Simulation summary

DFT-PBE predicts that the GeSiCSn(11-20) surface (space group P3m1) (film thickness 3.8 Å) has a surface energy γ of 0.69 J/m².